Calculated properties

According to r2SCAN+rVV10//rev-vdW-DF2, H-covered Ru(0001) surface (atomic H adlayer) (slab cell with a surface area of 1.02 nm²) has an E_f per adsorbate at 15.7 nm⁻² (average, referenced to H2(g)) of -0.66 eV, an E_f per adsorbate at 17.7 nm⁻² (average, referenced to H2(g)) of -0.57 eV, an E_f per adsorbate at 21.6 nm⁻² (average, referenced to H2(g)) of -0.44 eV and an E_f per adsorbate at 23.6 nm⁻² (average, referenced to H2(g)) of -0.40 eV.
At the r2SCAN+rVV10//rev-vdW-DF2 level, an adsorbed layer of atomic chlorine on MoSi2(110) (tetragonal phase, Mo/Si-terminated) (slab cell with a surface area of 1.25 nm²) (remark: not checked against measurements; at best metastable in rev-vdW-DF2) shows an E_f per adsorbate at 12.8 nm⁻² (average, referenced to Cl2(g)) of -1.37 eV.